Simulation summary

According to DFT (LDA), ordered Cd0.5Zn0.5S in #156 (+1% biaxial strain in the (0001) plane) has a harmonic average of the effective mass of holes over crystal directions of 0.348 mₑ.
According to rSCAN, BC8 C (-2.4% biaxial strain in the (110) plane) has a harmonic average of the effective mass of holes over crystal directions of 0.459 mₑ. As measured, unstrained C (diamond, Fd-3m) has a hole mass of 0.75 m_e (300 K, density-of-states).
According to DFT-PBE, ordered Na0.5Li0.5NbO3 in #146 (+1.5% biaxial strain in the (0001) plane, other dimensions held) (remark: doubtful) has a harmonic average of the effective mass of holes over crystal directions of 2.872 mₑ.
According to DFT (r2SCAN), GeSi11 in Pmm2 has a harmonic average of the effective mass of holes over crystal directions of 0.210 mₑ, a Voigt–Reuss–Hill shear modulus of 67.39 GPa, a Hill Young's modulus EH of 163.4 GPa, a Poisson's ratio from the Hill-averaged bulk and shear moduli of 0.212 and an empirical-model Hv of 10.18 GPa.